DFT results

CrTi$_2$HfC$_4$ (space group No. 12) was studied in HSE06, where its magnetic moment per atom equals 0.3 μ_B/atom.
Tl$_2$PdCl$_6$ (space group No. 225) was studied in HSE12, where its calculated band-gap energy equals 2.5 eV.
A neutral Sr vacancy in Sr2TiOsO6 (space group Fm-3m) (40-atom cell, from the pure elements) was studied in r²SCAN+D3(BJ) (remark: doubtful), where its formation energy E$_f$ equals 5.8 eV.
The point defect Vac$_{Ge}^{0}$ (6-fold site) in Nb$_{10}$Ge$_7$ (space group No. 162) (calculated in a cell of 34 atoms) was studied in LDA, where its mean density of states in a window of roughly ±0.4 eV centred on E$_F$ equals 0.655 states/eV per atom.
The (110) surface of Hf2Pd2Au (space group Cmcm) (9.3 Å film) was studied in HSE06, where its calculated band-gap energy equals 0.0 eV.
Within HSE06, the (110) surface of Zr5MoRh4 (space group P4/mmm) (4.7 Å film) is found to have a calculated band-gap energy of 0.0 eV.
rhombohedral cobalt platinum nickel silicide CoPtNiSi3 (space group R3m) was studied in r²SCAN+rVV10, where its mean density of states in a window of roughly ±0.2 eV centred on E$_F$ equals 0.477 states/eV per atom.
A neutral Cu interstitial in SrPtH4 (space group Immm) (36-atom cell, from the pure elements) was studied in AM05 (remark: doubtful: it includes the strain energy of another functional's geometry), where its formation energy E$_f$ equals 1.3 eV.
Cd substituting for Sb (4-fold site) in Sr2Pd4PSb3 (space group P-4m2) (1 in 12) was studied in HSE06, where its mean density of states in a window of roughly ±0.4 eV centred on E$_F$ equals 0.398 states/eV per atom.
Within HSE06, the point defect Vac$_{In}^{0}$ (site 3 of 3) in Al$_4$GaIn$_3$Sb$_8$ (space group No. 6) (32-atom cell, μ$_i$ = μ$_i$(pure element)) (remark: doubtful: it includes the strain energy of another functional's geometry) is found to have a formation energy E$_f$ of 3.1 eV.
A (010) slab of ReCoSr$_2$O$_6$ (space group No. 14) (5.5 Å thick) was studied in r²SCAN (remark: not the ground state), where its surface energy σ equals 1.0 J m-2.
The point defect Te$_{P}$ (4-fold site) in LiP (space group No. 14) (1/32 substitution) was studied in r²SCAN, where its substitutional energy equals 1.2 eV.
A (010) slab of cotunnite-type EuCl$_2$ (8.8 Å thick) was studied in r²SCAN, where its magnetic moment per atom equals 2.3 μ_B/atom.
Within r²SCAN, the point defect Ge$_{Si}$ in Ga$_3$Ba$_2$Si (space group No. 69) (1/4 substitution) is found to have a mean density of states in a window of roughly ±0.4 eV centred on E$_F$ of 0.415 states/eV per atom.
Within optPBE-vdW, the (110) surface of Pd8Zn2Sb (space group C2/m) (3.9 Å film) (remark: doubtful) is found to have a mean density of states in a window of roughly ±0.2 eV centred on E$_F$ of 0.531 states/eV per atom.
Within r²SCAN, AlZn$_2$BaGe (space group No. 107) is found to have a formation enthalpy of -0.4 eV per atom.
A (001) slab of PtMo$_5$Nb$_6$ (space group No. 71) (13.5 Å thick) was studied in r²SCAN, where its average nearest-neighbor distance equals 2.728 angstrom, its film thickness t from the outermost nuclear positions equals 11.31 angstrom and its minimum distance between any two atoms equals 2.663 angstrom.
Within N12, Ca$_2$Sr$_2$Si$_3$GeN$_4$ (space group No. 6) (remark: doubtful: the cell and its end members may not have kept one structure) is found to have a mixing energy relative to SrCaGe$_2$N$_2$ and SrCaSi$_2$N$_2$ in the P21/m structure of 19.13 meV/atom.
A (001) surface slab of Cr$_2$TeO$_6$ (thickness ≈ 9 Å) was studied in PBEsol, where its magnetic moment per atom equals 0.4 μ_B/atom.
Within PBEsol, a (010) slab of GaIn$_3$N$_2$As$_2$ (space group No. 8) (9.6 Å thick) is found to have a calculated band-gap energy of 0.4 eV.
Within PET-MAD-S 1.6 (machine-learned potential), the point defect Vac$_{Te}^{0}$ (site 3 of 4) in Th$_7$Te$_{12}$ (space group No. 174) (38-atom supercell, Te-rich conditions) is found to have a formation energy E$_f$ of 3.8 eV.
Within r²SCAN, the (110) surface of CaMgAuIn (space group C2/m) (8.2 Å film) is found to have an average nearest-neighbor distance of 2.777 angstrom, a film thickness t from the outermost nuclear positions of 6.915 angstrom and a minimum distance between any two atoms of 2.624 angstrom.
The point defect Mg$_{i}^{0}$ in NiMgF$_5$ (space group No. 15) (calculated in a cell of 28 atoms) was studied in PBEsol (remark: not the ground state), where its mean density of states in a window of roughly ±0.4 eV centred on E$_F$ equals 0.445 states/eV per atom, its spin polarization P close to the Fermi level equals -44.15 %, its total magnetization of the cell equals 7.977 μB and its largest local spin magnetic moment μ$_{spin}$ equals 1.817 μB.
A (010) slab of FeMnS$_3$ (space group No. 11) (6.5 Å thick) was studied in HSEsol, where its calculated band-gap energy equals 0.0 eV.
Within r²SCAN, the point defect Sn$_{Zr}$ (next to 2 N and 2 O) in Zr$_8$N$_3$O$_2$ (space group No. 12) (1/16 substitution) is found to have a mean density of states in a window of roughly ±0.4 eV centred on E$_F$ of 0.436 states/eV per atom.
Within HSE06, a neutral Fr vacancy in FrNbOBr4 (space group C2) (35-atom cell, from the pure elements) (remark: doubtful: it includes the strain energy of another functional's geometry) is found to have a formation energy E$_f$ of 4.4 eV.
Within PET-MAD-S 1.6 (machine-learned potential), Ba4Ru4As3PF4 (space group I4mm) is found to have a mean atomic volume of 20 A^3/atom.
Within mBEEF, Nb5Al (space group C2/m) is found to have a mean density of states in a window of roughly ±0.4 eV centred on E$_F$ of 0.921 states/eV per atom.
Within LDA, Ba2AuS2Cl (space group C2/m) (remark: doubtful: the cells may differ in a second way, such as a distortion that only some of them made, so their differences needn't come from the stated change) is found to have a hole conductivity effective mass (directional harmonic mean) of 1.553 m₀.
InScLi$_2$Te$_4$ (space group No. 43) was studied in PET-OMAD-S (machine-learned potential), where its VRH shear modulus G equals 18.98 GPa, its Hill Young's modulus E$_H$ equals 49.17 GPa, its highest Γ-point phonon frequency of the simulation cell equals 298.8 cm-1, its mixing energy relative to LiScTe$_2$ and LiInTe$_2$ in the Pnnm structure equals 13.79 meV/atom, its ν$_H$ equals 0.295 and its isotropic aggregate V$_P$ equals 3.432 km/s.
The point defect Pb$_{Sb}$ in a sheet of CoSb$_2$O$_3$Br$_2$ (x_Pb = 25%) was studied in PBEsol+U (remark: not the ground state; doubtful), where its E$_{vac}$ − E$_{VBM}$ equals 5.6 eV.
InPt$_4$Fe$_3$ (space group No. 47) was studied in LDA, where its mean density of states in a window of roughly ±0.4 eV centred on E$_F$ equals 0.848 states/eV per atom, its spin polarization P close to the Fermi level equals -50.22 % and its largest local spin magnetic moment μ$_{spin}$ equals 2.897 μB.